Simulation summary

When a Ga atom (with a share of the trapped electrons; neighbours O at 1.86, 1.86 and 1.88 Å; nearest metal Ga at 2.39 Å; 2.31 Å from the defect) at interstitial H (charge -1; as a hydroxyl; nearest metals Ga at 2.3 Å, Ga at 2.5 Å, Ga at 2.6 Å, Zn at 2.6 Å and In at 2.6 Å) in amorphous In-Ga-Zn oxide (In:Ga:Zn = 2:1:2) is calculated with r²SCAN ΔSCF (remark: not checked against measurements; a learned potential made the glass; metals trap two of the electrons, and in HSE06 such forms are almost never as stable as charge +1; includes a lasting rearrangement of the glass; without the cell's charged background, about 0.2 eV higher per unit of positive charge), the ΔE_B(Ga 2p) with respect to the pristine-film Ga average is -0.35 eV. When an O atom (bonded to 2 Ga and 1 Zn; 2.64 Å from the defect) at an O vacancy holding one H (charge +1; as H on metal; the missing O was bonded to 1 Ga and 3 Zn; nearest metals Ga at 1.8 Å, Zn at 2.1 Å, Zn at 2.4 Å, Zn at 2.5 Å and In at 3.2 Å) in amorphous indium gallium zinc oxide with an atomic ratio of In:Ga:Zn = 3:2:1 is calculated with r2SCAN (remark: such values missed their lab check; a learned potential made the glass), the ¹⁷O quadrupole coupling constant (C_Q) is 5.29 MHz and the electric field gradient asymmetry parameter is 0.71. We ran RPBE on rescaled rev-vdW-DF2 geometries on Al-terminated θ-CuAl₂(001) with one Cu atom 1.0 Å below the surface replaced by Nb (remark: the same calculation in rev-vdW-DF2 missed its lab check on pure metals; reference state: a whole plane shifted sideways, so it may depend on the slab's size) and found that its segregation energy relative to the equivalent site 3.5 Å below the surface (negative if this site is favored) is -0.63 eV. When an O atom (neighbours Ga at 1.81 Å (which has 4 O), Ga at 1.94 Å (5 O), In at 2.29 Å (6 O), In at 2.29 Å (6 O)) in a-InGaZnO₄ (cooling rate 3 K/ps) (no defects, quench #8, broadening = 1 eV, energy calibrated to expt. ZnO peak) is calculated with LAK with a full core hole on r²SCAN geometries (remark: not checked against measurements; a learned potential made the glass), the O K-edge absorption cross section at the 1st of 2 peaks is 0.81 Mb and the σ_peak (O K-edge, 2nd of 2 peaks) is 0.97 Mb. When the reaction S(g) → S(surface) on initially bare Ag(111), after adsorbing 4.6 S per nm² (0.86 nm² cell) is calculated with rev-vdW-DF2//r²SCAN+rVV10 (remark: r2SCAN+rVV10 missed its lab check; a rebuilt layer, which a real surface needn't reach), the mean reaction energy between zero coverage and this coverage is -3.66 eV. When a top La atom (originally bonded to 9 F) carrying 2 tfac (the surface has 2 F fewer; tfac = trifluoroacetylacetonate) on LaF₃ surface with (0001) orientation (1.33 nm² surface cell) is calculated with r²SCAN+rVV10 (remark: a state may be metastable), the Bader net atomic charge (NAC) of La is 2.39 e, the Q_Bader(ligands, total) is -1.55 e, the Δz(La), outward positive is 0.11 Å, the minimum bond length of the La atom to the surface is 2.38 Å and the number of unbroken bonds between the La atom and the surface is 7. When the band of the bend of OH bonded to Hf and Si (mixed with the wag of NH2 bonded to Hf and N; one mode per cell) at the reacting site after the step O-HfCl3* + N2H4 → O-HfCl2(NHNH2)* + HCl (earlier: HfCl4 binds at O-H and loses Cl as HCl) on SiO₂(101) (α-cristobalite, 4.9 single silanols/nm²) (cell area 1.6 nm²) is calculated with r²SCAN+rVV10 (remark: the product may have lower forms), the participation of the named motion in the band is 35 %. When diffusion of the interstitial H along the coincidence interface of C54 TiSi2(001) with Ti-terminated TiN(111) (matched at 7:19 surface cells, rotated by 4.2°, TiN strained by -3.1% and -3.6%, with a the shortest axis and c the longest) is calculated with r2SCAN (remark: this method missed its lab check; an idealized interface; the host has moments that may be an artifact; not relaxed in its magnetic state; the interface was relaxed in a higher electronic state), the ΔE_m ([110]) is 1.25 eV, the migration energy barrier for the in-plane direction perpendicular to [110] is 1.25 eV, the excess migration barrier over bulk for the easiest direction is 0.86 eV and the migration barrier in the easiest direction minus the bulk's, plus the segregation energy is -0.24 eV. We ran DD-PBE0 on HSE06 geometries on La on Zr's site next to Nb on Zr's site in monoclinic ZrO2 in P21/c (charge -1, spin 1/2, about C1 symmetry, nucleus: O with 1 Zr at 2.02 Å, 1 Nb at 2.03 Å and 1 La at 2.41 Å, 2.03 Å from the atom with the most spin) and found that its ¹⁷O A_iso is 3.70 MHz, its ¹⁷O dipolar hyperfine coupling T (A∥ = a_iso + 2T) is -4.07 MHz, its e²qQ/h for ¹⁷O is -1.94 MHz and its integrated spin magnetization in the atom's Voronoi volume is 0.036 electrons. We ran r²SCAN on r²SCAN+rVV10 geometries on reacted Si2H6 (split into SiH3 (on Si) and SiH3 (on Ge)) on clean Si₀.₅Ge₀.₅(100)-p(2×2) with buckled dimers (θ = 0.82 nm⁻²) (remark: one random arrangement of the alloy; other products may be lower) and found that its vacuum-level shift upon adsorption (vs. the adsorbate-free surface) is -0.11 eV. When an O atom (bonded to 2 In and 2 Zn at 2.00 to 2.29 Å) in amorphous In-Zn-O with In:Zn = 1:1 (quenched structure 6, no defects) is calculated with r²SCAN with semicore states (remark: such values missed their lab check; a learned potential made the glass), the ¹⁷O quadrupole coupling constant (C_Q) is -2.87 MHz. We ran HSE06 on F on O's site next to Sr on Hf's site in HfO2 in Pca21 (charge 0, spin 1/2, on the O site with 3 Hf at a mean 2.10 Å, about C1 symmetry, nucleus: Hf with 7 O at 2.03 to 2.27 Å, 3.99 Å from the atom with the most spin) (remark: this charge is never the stable one; the electron may be partly the host's own; the isotropic part lacks core polarization) and found that its ¹⁷⁷Hf isotropic hyperfine parameter a_iso is 18.0 MHz and its dipolar ¹⁷⁷Hf hyperfine coupling constant T (A∥ = a_iso + 2T) is 4.81 MHz.